Relaxed structures from a DFT study of In on Hf's site near the interface of amorphous HfO2 on amorphous InGaZnO4

They can include metastable forms and reference structures, such as a clean host or a free molecule. Learned potentials proposed many of the starting structures, and made any amorphous part.

A periodic cell (Ga20Hf39In21O160Zn20, charge +1), relaxed in r2SCAN:
260
Lattice="11 0 0 0 11 0 0 0 26.3517" pbc="T T T"
O 7.862 0.907 0.055
O 6.039 8.302 0.07
In 1.713 9.219 0.218
O 4.356 5.644 0.417
O 5.17 0.011 0.457
Ga 0.895 4.243 0.742
O 3.44 8.199 0.666
O 10.353 5.462 0.818
In 9.469 2.067 0.9
Zn 5.261 1.942 1.014
O 0.217 7.858 1.1
O 7.618 9.663 1.514
Zn 7.007 7.457 1.582
O 7.188 5.356 1.706
In 4.839 9.499 1.818
In 9.705 9.487 1.845
O 0.766 10.21 1.837
In 1.91 0.967 1.918
O 1.848 5.33 1.971
Zn 7.275 0.489 2.078
O 0.866 2.813 2.054
O 3.69 2.087 2.197
Ga 9.013 5.435 2.22
In 3.656 6.534 2.211
O 8.815 7.38 2.292
O 6.663 2.34 2.377
Ga 0.681 6.724 2.486
O 9.28 0.723 2.599
O 9.246 3.576 2.642
O 5.387 7.685 2.761
O 3.216 10.393 2.844
Zn 2.924 3.683 2.915
Zn 6.187 4.135 2.897
O 2.005 7.776 3.144
O 4.499 4.816 3.442
O 5.861 10.785 3.402
O 10.47 5.87 3.619
Ga 1.615 9.563 3.565
Zn 4.268 0.886 3.714
In 0.117 3.801 3.804
Zn 8.135 2.439 3.889
O 10.359 9.233 3.919
O 1.209 0.603 4.059
In 9.159 7.555 4.53
In 10.184 0.334 4.565
O 1.998 4.002 4.613
O 7.698 5.969 4.562
In 5.845 7.186 4.74
O 3.737 6.83 4.92
Ga 6.85 10.371 4.871
O 7.338 8.65 4.988
O 6.76 3.288 5.055
O 8.168 0.705 5.206
O 10.169 2.624 5.197
O 3.752 1.729 5.361
O 2.076 9.438 5.414
In 3.687 4.815 5.509
Ga 7.274 4.814 5.936
In 2.018 0.637 6.033
Zn 5.412 2.185 6.09
Ga 3.038 8.027 6.082
O 5.98 0.128 6.331
O 5.659 5.633 6.346
O 9.932 7.496 6.505
O 10.964 10.723 6.456
O 4.772 8.53 6.686
Zn 0.407 8.782 6.749
Ga 10.628 3.076 6.928
Ga 7.719 1.03 7.078
O 1.852 7.439 7.339
O 1.006 1.939 7.528
O 3.308 4.478 7.527
O 0.059 4.779 7.462
O 8.324 4.924 7.458
Ga 4.859 10.193 7.472
O 6.457 2.299 7.736
Ga 9.752 6.12 7.668
Zn 5.61 7.058 7.699
O 3.123 10.782 7.671
O 9.183 2.205 7.764
Zn 1.761 5.621 7.984
O 8.428 10.612 8.009
In 10.382 0.38 8.366
O 7.201 7.38 8.709
O 0.564 9.517 8.809
Zn 2.083 2.332 9.032
In 7.859 3.49 8.99
Ga 4.323 4.608 9.122
O 5.709 10.48 9.055
O 4.508 6.5 9.2
Ga 2.32 10.067 9.204
In 7.54 9.305 9.317
O 10.219 6.663 9.439
Zn 5.535 1.468 9.471
O 3.959 2.816 9.577
O 3.593 8.967 9.918
O 6.124 4.561 9.986
O 2.321 5.558 9.983
Ga 10.848 8.371 10.094
O 2.131 0.555 10.212
O 10.123 0.915 10.302
O 7.197 2.018 10.346
In 6.287 6.693 10.54
Ga 3.101 7.239 10.472
O 9.242 9.098 10.641
O 1.345 2.873 10.772
O 8.918 4.027 10.804
Ga 9.568 5.737 10.934
Ga 4.84 9.955 11.034
O 1.341 7.971 11.114
O 6.398 8.86 11.111
O 4.975 0.775 11.272
Ga 1.57 4.565 11.339
Zn 0.647 0.698 11.501
In 8.479 0.858 11.461
In 3.324 1.99 11.508
Zn 6.791 3.477 11.72
O 8.104 6.562 11.662
O 4.429 6.78 11.815
O 10.996 5.228 12.085
O 3.033 4.047 12.44
In 8.542 8.587 12.606
O 0.227 10.078 12.587
O 4.068 9.485 12.685
In 9.761 3.436 12.863
Ga 4.245 5.323 12.884
O 10.741 1.657 13.016
O 7.886 2.321 12.987
Ga 0.982 8.462 12.979
O 5.975 4.598 13.149
O 8.074 10.665 13.088
O 2.697 1.095 13.232
O 10.305 7.641 13.434
Zn 5.424 8.423 13.377
O 1.883 6.836 13.55
Zn 7.444 5.977 13.667
O 7.086 7.813 13.835
Zn 10.316 10.942 14.009
O 9.081 5.04 14.061
Zn 3.264 10.456 14.115
Hf 0.137 5.937 14.32
In 1.554 2.279 14.35
O 0.343 3.914 14.433
Hf 7.476 1.079 14.674
O 4.163 5.733 14.701
O 1.813 9.078 14.765
O 5.764 2.391 15.122
Hf 2.97 7.358 15.256
O 4.658 8.458 15.258
Hf 5.421 4.331 15.429
O 9.013 0.088 15.509
O 0.611 0.654 15.481
O 8.635 2.571 15.638
O 6.062 10.981 15.74
O 3.094 2.979 15.801
O 7.044 5.386 15.861
O 1.655 5.871 15.944
O 3.283 10.979 16.04
Hf 9.012 4.53 16.16
O 10.209 6.158 16.174
Hf 4.591 1.397 16.541
O 7.623 8.459 16.597
Hf 10.042 1.433 16.714
Hf 5.842 9.155 16.719
Hf 1.359 10.074 16.682
O 10.932 8.507 17.016
O 2.507 8.042 17.143
O 10.725 3.637 17.197
Hf 1.957 3.496 17.422
O 5.217 4.219 17.38
Hf 0.766 6.761 17.544
O 1.079 1.568 17.565
O 5.171 7.436 17.802
O 10.368 10.716 17.839
Hf 9.047 8.928 17.886
O 8.259 4.574 17.987
O 5.849 1.474 18.106
Hf 6.61 6.01 18.076
O 3.429 2.273 18.293
O 9.154 1.926 18.445
O 2.272 10.279 18.407
O 2.101 5.163 18.536
O 5.092 9.924 18.542
O 7.908 10.409 18.651
O 1.003 2.19 18.926
O 8.09 7.232 18.854
Hf 3.549 8.533 18.997
O 10.61 5.888 19.063
Hf 5.23 3.195 19.244
Hf 9.826 3.739 19.241
O 1.574 7.703 19.542
Hf 9.565 0.407 19.725
O 5.763 5.266 19.665
Hf 6.301 0.202 19.806
Hf 2.626 0.79 19.781
O 9.948 8.781 19.842
O 6.842 2.544 20.26
O 4.556 1.234 20.419
Hf 1.332 5.685 20.394
O 8.691 4.824 20.508
Hf 9.212 6.804 20.518
O 0.458 0.113 20.593
O 4.19 7.524 20.613
O 2.996 9.876 20.628
O 0.442 3.946 20.695
O 9.64 2.231 20.822
O 4.085 3.777 20.808
O 8.058 0.127 21.028
Hf 0.714 9.062 21.013
O 5.971 9.784 21.433
O 2.256 1.912 21.451
Hf 4.61 5.669 21.584
O 0.06 6.915 21.593
Hf 7.68 3.54 21.845
O 7.968 7.637 21.83
Hf 0.353 2.17 21.924
O 2.483 5.859 21.99
O 6.432 5.127 22.199
Hf 4.149 9.138 22.27
Hf 4.146 2.296 22.373
Hf 7.878 9.615 22.401
O 2.012 8.586 22.532
O 10.088 9.451 22.479
O 4.045 0.142 22.837
O 6.186 2.417 22.918
O 8.712 5.178 23.012
O 5.033 7.284 23.069
O 4.1 4.227 23.233
O 0.6 0.711 23.443
O 8.774 2.635 23.37
Hf 7.217 6.543 23.534
Hf 1.472 6.881 23.459
O 0.428 3.3 23.565
O 8.498 10.903 24.013
O 7.228 8.601 24.074
O 3.28 2.021 24.313
Hf 9.701 4.225 24.442
Hf 10.395 10.297 24.356
O 6.121 0.179 24.541
O 10.99 5.933 24.511
O 3.91 9.171 24.488
Hf 7.279 1.882 24.608
O 2.878 6.301 24.705
Hf 4.127 0.141 24.874
O 5.851 5.71 24.861
O 0.596 8.515 24.857
Hf 1.215 1.915 25.032
Hf 4.012 4.244 25.204
O 8.418 6.287 25.303
Hf 4.554 7.324 25.311
O 5.565 2.957 25.732
O 8.237 3.465 25.718
Hf 7.279 9.89 25.763
O 10.782 0.637 25.894
Hf 10.117 7.156 25.866
O 9.295 9.128 25.896
O 10.78 3.149 26.001
O 2.257 3.594 26.006
O 2.375 0.298 26.108
Zn 6.903 4.805 26.235

A periodic cell (Ga20Hf39In21O160Zn20, charge +1), relaxed in HSE06:
260
Lattice="11 0 0 0 11 0 0 0 26.3517" pbc="T T T"
O 7.865 0.913 0.054
O 6.039 8.318 0.072
In 1.705 9.225 0.227
O 4.35 5.66 0.409
O 5.163 0.017 0.467
Ga 0.899 4.238 0.746
O 3.432 8.213 0.656
O 10.367 5.469 0.811
In 9.46 2.063 0.898
Zn 5.255 1.945 1.024
O 0.203 7.869 1.103
O 7.654 9.663 1.496
Zn 7.007 7.452 1.58
O 7.194 5.351 1.707
In 4.833 9.497 1.805
O 0.765 10.212 1.843
In 1.908 0.964 1.928
In 9.713 9.472 1.852
O 1.854 5.342 1.957
Zn 7.278 0.48 2.076
O 0.899 2.823 2.07
O 3.681 2.079 2.207
Ga 9.021 5.432 2.206
In 3.653 6.538 2.194
O 8.813 7.37 2.298
O 6.656 2.336 2.389
Ga 0.679 6.721 2.475
O 9.276 0.747 2.609
O 9.261 3.58 2.63
O 5.377 7.688 2.748
O 3.218 10.387 2.829
Zn 2.924 3.685 2.917
Zn 6.194 4.138 2.916
O 2.003 7.775 3.126
O 4.493 4.83 3.44
O 5.871 10.767 3.399
O 10.476 5.864 3.606
Ga 1.634 9.561 3.557
Zn 4.273 0.87 3.709
In 0.12 3.805 3.805
Zn 8.15 2.431 3.881
O 10.324 9.231 3.916
O 1.206 0.585 4.062
In 9.145 7.548 4.525
In 10.187 0.321 4.564
O 1.999 4.021 4.611
O 7.692 5.968 4.563
In 5.847 7.179 4.718
O 3.749 6.861 4.916
Ga 6.853 10.362 4.874
O 7.323 8.637 4.98
O 6.771 3.29 5.055
O 8.176 0.685 5.214
O 10.184 2.623 5.188
O 3.76 1.681 5.37
O 2.074 9.437 5.402
In 3.667 4.862 5.495
Ga 7.268 4.818 5.937
In 2.017 0.621 6.032
Zn 5.424 2.174 6.081
Ga 3.043 8.045 6.084
O 5.99 0.117 6.334
O 5.66 5.65 6.327
O 9.927 7.469 6.487
O 10.96 10.714 6.455
O 4.76 8.541 6.703
Zn 0.398 8.765 6.738
Ga 10.633 3.057 6.923
Ga 7.724 1.016 7.08
O 1.845 7.426 7.306
O 1.009 1.923 7.516
O 3.332 4.499 7.506
O 0.06 4.761 7.453
O 8.319 4.914 7.458
Ga 4.858 10.201 7.476
O 6.47 2.287 7.735
Ga 9.758 6.096 7.655
Zn 5.593 7.061 7.699
O 3.114 10.764 7.668
O 9.189 2.194 7.763
Zn 1.765 5.616 7.983
O 8.425 10.604 8.023
In 10.375 0.361 8.359
O 7.172 7.401 8.72
O 0.563 9.505 8.804
Zn 2.078 2.311 9.032
In 7.861 3.475 8.986
Ga 4.345 4.6 9.102
O 5.707 10.482 9.055
O 4.502 6.486 9.207
Ga 2.314 10.063 9.206
In 7.532 9.309 9.328
O 10.202 6.647 9.428
Zn 5.543 1.469 9.485
O 3.956 2.825 9.566
O 3.581 8.969 9.936
O 6.137 4.565 9.966
O 2.287 5.583 9.977
Ga 10.844 8.351 10.077
O 2.124 0.553 10.205
O 10.12 0.879 10.291
O 7.206 2.019 10.356
In 6.28 6.702 10.534
Ga 3.1 7.235 10.476
O 9.24 9.066 10.631
O 1.355 2.878 10.768
O 8.91 4.022 10.806
Ga 9.556 5.73 10.929
Ga 4.835 9.959 11.039
O 1.33 7.976 11.107
O 6.393 8.868 11.107
O 4.943 0.781 11.265
Ga 1.57 4.571 11.329
Zn 0.642 0.691 11.502
In 8.51 0.908 11.482
In 3.311 2.005 11.498
Zn 6.813 3.508 11.715
O 8.092 6.553 11.653
O 4.431 6.778 11.806
O 10.988 5.221 12.075
O 3.052 4.064 12.403
In 8.556 8.599 12.589
O 0.228 10.079 12.598
O 4.094 9.505 12.701
In 9.764 3.455 12.879
Ga 4.251 5.331 12.884
O 10.702 1.664 13
O 7.886 2.344 13
Ga 0.968 8.459 12.966
O 8.097 10.684 13.078
O 2.66 1.121 13.214
O 5.982 4.617 13.16
O 10.301 7.639 13.426
Zn 5.455 8.465 13.406
O 1.878 6.852 13.541
Zn 7.46 5.996 13.664
O 7.12 7.836 13.823
Zn 10.299 10.95 14.007
O 9.089 5.044 14.077
Zn 3.235 10.481 14.094
Hf 0.139 5.943 14.32
In 1.533 2.269 14.368
O 0.358 3.919 14.416
Hf 7.471 1.094 14.678
O 4.154 5.728 14.702
O 1.814 9.088 14.768
O 5.752 2.401 15.133
Hf 2.967 7.374 15.244
O 4.673 8.447 15.27
Hf 5.433 4.346 15.43
O 8.993 0.104 15.517
O 0.59 0.654 15.478
O 8.63 2.579 15.65
O 6.053 10.992 15.74
O 3.057 2.958 15.815
O 7.05 5.394 15.877
O 1.646 5.914 15.922
O 3.276 10.991 16.032
Hf 9.014 4.535 16.174
O 10.216 6.152 16.18
Hf 4.587 1.4 16.548
O 7.626 8.478 16.607
Hf 10.03 1.429 16.722
Hf 5.844 9.162 16.728
Hf 1.371 10.079 16.681
O 10.935 8.512 17.022
O 2.512 8.049 17.14
O 10.725 3.623 17.208
Hf 1.956 3.466 17.45
O 5.218 4.216 17.378
Hf 0.772 6.767 17.541
O 1.072 1.55 17.572
O 5.182 7.443 17.811
O 10.357 10.716 17.846
Hf 9.051 8.933 17.891
O 8.262 4.579 17.997
O 5.844 1.471 18.115
Hf 6.61 6.009 18.086
O 3.432 2.265 18.305
O 2.283 10.278 18.408
O 9.158 1.925 18.457
O 2.083 5.162 18.521
O 5.092 9.924 18.547
O 7.912 10.409 18.666
O 1.011 2.13 18.908
O 8.091 7.233 18.856
Hf 3.552 8.53 19
O 10.608 5.892 19.067
Hf 5.236 3.19 19.25
Hf 9.819 3.737 19.252
O 1.579 7.696 19.537
Hf 9.568 0.404 19.734
O 5.76 5.259 19.666
Hf 6.306 0.2 19.814
Hf 2.638 0.771 19.797
O 9.95 8.78 19.846
O 6.843 2.542 20.271
O 4.562 1.232 20.428
Hf 1.325 5.686 20.385
O 8.696 4.822 20.52
Hf 9.213 6.805 20.511
O 0.461 0.102 20.603
O 4.189 7.52 20.617
O 3.001 9.865 20.63
O 0.446 3.938 20.678
O 9.651 2.225 20.829
O 4.095 3.772 20.814
O 8.061 0.122 21.034
Hf 0.711 9.054 21.019
O 2.261 1.91 21.45
O 5.979 9.781 21.436
Hf 4.605 5.665 21.591
O 0.065 6.917 21.586
O 7.984 7.633 21.84
Hf 0.36 2.169 21.925
Hf 7.672 3.547 21.859
O 2.476 5.851 21.981
O 6.429 5.136 22.202
Hf 4.158 9.133 22.27
Hf 4.148 2.292 22.377
Hf 7.883 9.61 22.403
O 2.014 8.578 22.53
O 10.094 9.447 22.483
O 4.051 0.14 22.842
O 6.182 2.428 22.93
O 8.7 5.163 23.023
O 5.032 7.284 23.068
O 4.096 4.224 23.233
O 0.598 0.715 23.445
O 8.755 2.64 23.385
Hf 7.219 6.543 23.535
Hf 1.48 6.876 23.453
O 0.414 3.291 23.571
O 8.497 10.887 24.016
O 7.222 8.6 24.072
O 3.279 2.013 24.317
Hf 10.397 10.296 24.357
Hf 9.697 4.224 24.452
O 10.996 5.934 24.501
O 3.92 9.171 24.478
O 6.121 0.189 24.558
Hf 7.264 1.896 24.622
O 2.89 6.299 24.695
Hf 4.127 0.138 24.876
O 5.853 5.722 24.865
O 0.608 8.517 24.866
Hf 1.213 1.912 25.033
Hf 4.001 4.262 25.2
O 8.433 6.287 25.295
Hf 4.558 7.335 25.308
O 5.559 2.98 25.746
O 8.238 3.465 25.728
Hf 7.295 9.892 25.755
O 10.784 0.633 25.889
Hf 10.127 7.158 25.857
O 9.304 9.119 25.877
O 10.777 3.14 26.017
O 2.25 3.599 25.996
O 2.371 0.291 26.112
Zn 6.89 4.795 26.239

A periodic cell (Ga20Hf39In21O160Zn20, charge +1), relaxed in HSE06:
260
Lattice="11 0 0 0 11 0 0 0 26.3517" pbc="T T T"
O 7.898 0.911 0.064
O 6.047 8.323 0.065
In 1.711 9.229 0.233
O 4.347 5.664 0.413
O 5.176 0.022 0.475
Ga 0.92 4.24 0.744
O 3.438 8.217 0.66
O 10.38 5.466 0.801
In 9.495 2.065 0.905
Zn 5.257 1.954 1.026
O 0.206 7.874 1.108
O 7.653 9.666 1.504
Zn 7.004 7.429 1.558
O 7.198 5.34 1.692
In 4.84 9.502 1.811
In 9.715 9.48 1.846
O 0.767 10.219 1.844
In 1.912 0.967 1.932
O 1.855 5.343 1.964
Zn 7.281 0.488 2.073
O 0.894 2.821 2.066
O 3.683 2.082 2.212
Ga 9.026 5.428 2.187
In 3.649 6.544 2.192
O 8.81 7.366 2.283
O 6.657 2.341 2.39
Ga 0.678 6.724 2.479
O 9.28 0.751 2.611
O 9.265 3.579 2.621
O 5.377 7.686 2.738
O 3.216 10.385 2.836
Zn 2.931 3.688 2.923
Zn 6.191 4.146 2.914
O 1.999 7.781 3.128
O 4.492 4.843 3.446
O 5.866 10.774 3.397
O 10.47 5.863 3.599
Ga 1.626 9.567 3.561
Zn 4.263 0.867 3.717
In 0.117 3.807 3.801
Zn 8.144 2.435 3.875
O 10.315 9.239 3.91
O 1.2 0.593 4.066
O 7.672 5.973 4.545
In 9.124 7.555 4.498
In 10.176 0.328 4.561
O 1.994 4.021 4.609
In 5.828 7.184 4.709
O 3.728 6.874 4.923
Ga 6.841 10.366 4.874
O 6.756 3.291 5.045
O 7.305 8.639 4.98
O 8.163 0.688 5.214
O 10.17 2.633 5.185
O 3.739 1.681 5.372
O 2.045 9.444 5.411
In 3.652 4.875 5.499
Ga 7.246 4.824 5.917
In 1.991 0.638 6.045
Zn 5.402 2.183 6.069
Ga 3.017 8.054 6.095
O 5.974 0.121 6.331
O 5.639 5.655 6.311
O 9.911 7.491 6.453
O 10.937 10.745 6.458
O 4.732 8.558 6.704
Zn 0.374 8.794 6.722
Ga 10.601 3.071 6.923
Ga 7.699 1.025 7.076
O 1.815 7.447 7.322
O 0.03 4.779 7.432
O 8.292 4.927 7.436
O 0.97 1.942 7.548
O 3.296 4.519 7.505
Ga 4.83 10.216 7.477
Ga 9.727 6.116 7.611
O 6.436 2.294 7.723
Zn 5.568 7.066 7.677
O 3.089 10.788 7.681
O 9.154 2.212 7.76
Zn 1.729 5.629 7.972
O 8.409 10.63 8.038
In 10.352 0.399 8.375
O 7.151 7.406 8.692
O 0.535 9.556 8.8
In 7.801 3.497 8.962
Zn 2.02 2.335 9.08
Ga 4.254 4.625 9.136
O 5.688 10.5 9.051
O 4.471 6.522 9.187
Ga 2.288 10.094 9.225
In 7.502 9.31 9.306
O 10.148 6.69 9.368
Zn 5.474 1.491 9.472
O 3.896 2.832 9.58
O 3.557 8.995 9.941
O 6.08 4.581 9.955
O 2.317 5.54 9.972
Ga 10.806 8.371 10.034
O 2.095 0.583 10.229
O 10.066 0.934 10.319
O 7.139 2.046 10.339
Ga 3.087 7.242 10.444
In 6.247 6.705 10.502
O 9.213 9.094 10.623
O 1.278 2.89 10.832
O 8.884 4.032 10.757
Ga 9.504 5.755 10.855
O 1.307 7.963 11.025
Ga 4.817 9.967 11.042
O 6.371 8.867 11.092
O 4.915 0.786 11.263
In 8.397 0.859 11.422
Ga 1.55 4.595 11.37
Zn 0.601 0.786 11.509
In 3.289 2.011 11.541
O 8.049 6.553 11.62
Zn 6.809 3.505 11.712
O 4.425 6.795 11.797
O 10.939 5.318 11.964
O 3.088 4.072 12.339
In 8.487 8.586 12.567
O 0.335 10.109 12.554
O 4.079 9.509 12.704
In 9.848 3.435 12.755
Ga 4.272 5.326 12.852
Ga 0.971 8.445 12.877
O 7.948 2.33 12.958
O 7.951 10.659 13.01
O 10.784 1.663 13.136
O 5.962 4.568 13.157
O 2.749 1.216 13.34
O 10.276 7.698 13.374
Zn 5.427 8.422 13.371
O 1.856 6.867 13.46
Zn 7.415 5.931 13.626
O 7.09 7.779 13.819
O 9.081 4.975 14.012
Zn 10.467 10.909 14.007
O 0.561 4.046 14.059
Zn 3.237 10.504 14.097
Hf 0.075 5.97 14.26
In 1.581 2.358 14.486
Hf 7.5 1.065 14.603
O 4.1 5.68 14.673
O 1.818 9.076 14.748
O 5.817 2.344 15.137
Hf 2.937 7.354 15.179
O 4.68 8.367 15.246
O 9.041 10.982 15.371
Hf 5.253 4.231 15.479
O 0.717 0.602 15.62
O 8.672 2.516 15.667
O 6.152 10.922 15.728
O 6.95 5.311 15.837
O 1.57 5.961 15.821
O 3.254 2.957 15.912
Hf 8.827 4.538 16.102
O 10.113 6.097 16.125
O 3.373 10.902 16.053
Hf 10.005 1.212 16.641
Hf 4.708 1.28 16.571
O 0.396 2.835 16.553
O 7.635 8.374 16.65
Hf 5.857 9.083 16.685
Hf 1.418 9.927 16.685
O 10.922 8.419 17.029
O 2.509 8.003 17.119
O 10.875 3.966 17.282
O 5.254 4.217 17.448
Hf 0.749 6.658 17.494
Hf 2.121 3.322 17.697
O 5.175 7.417 17.827
O 10.498 10.667 17.849
Hf 9.07 8.857 17.931
O 8.271 4.573 17.997
O 6.008 1.444 18.122
Hf 6.604 5.993 18.111
O 3.617 2.104 18.312
O 9.357 1.967 18.383
O 2.314 10.3 18.381
O 2.152 5.153 18.535
O 5.145 9.905 18.501
O 8.028 10.435 18.596
O 1.221 2.091 18.934
O 8.105 7.217 18.906
Hf 3.566 8.51 19
O 10.622 5.857 19.074
Hf 5.36 3.144 19.284
Hf 9.839 3.755 19.323
O 1.602 7.692 19.532
Hf 9.651 0.429 19.704
O 5.813 5.262 19.711
Hf 6.351 0.139 19.785
Hf 2.646 0.799 19.771
O 9.985 8.748 19.859
O 6.978 2.59 20.281
O 4.676 1.225 20.442
Hf 1.369 5.709 20.387
O 0.495 0.087 20.619
O 8.722 4.835 20.559
Hf 9.245 6.814 20.555
O 4.211 7.504 20.608
O 3.019 9.841 20.616
O 0.456 3.989 20.736
O 9.717 2.211 20.809
O 4.152 3.744 20.798
O 8.119 0.089 20.978
Hf 0.76 9.05 21.02
O 6.021 9.755 21.419
O 2.338 1.879 21.499
Hf 4.634 5.65 21.597
O 0.105 6.922 21.599
Hf 0.437 2.173 21.902
Hf 7.696 3.582 21.908
O 8.012 7.636 21.864
O 2.51 5.849 21.987
O 6.45 5.15 22.24
Hf 4.184 9.129 22.266
Hf 4.204 2.267 22.379
Hf 7.925 9.621 22.398
O 2.046 8.577 22.538
O 10.116 9.444 22.493
O 4.105 0.124 22.846
O 6.238 2.429 22.947
O 8.719 5.181 23.065
O 5.053 7.289 23.072
O 4.126 4.208 23.225
O 0.63 0.716 23.445
O 8.818 2.638 23.374
Hf 1.498 6.876 23.458
O 0.468 3.286 23.567
Hf 7.232 6.566 23.57
O 8.523 10.922 24.007
O 7.248 8.628 24.071
O 3.326 2.001 24.331
Hf 9.756 4.202 24.443
Hf 10.424 10.307 24.355
O 0.009 5.938 24.503
O 3.93 9.165 24.482
O 6.147 0.194 24.574
Hf 7.335 1.87 24.616
O 2.905 6.285 24.692
Hf 4.154 0.127 24.886
O 5.861 5.725 24.879
O 0.626 8.52 24.866
Hf 1.252 1.907 25.032
Hf 4.026 4.258 25.196
O 8.422 6.348 25.326
Hf 4.56 7.333 25.318
O 8.279 3.461 25.711
O 5.59 3.002 25.767
Hf 7.312 9.892 25.764
O 10.813 0.639 25.891
Hf 10.136 7.165 25.858
O 9.326 9.144 25.883
O 10.811 3.137 26.011
O 2.278 3.595 26.002
O 2.393 0.286 26.116
Zn 6.893 4.749 26.234
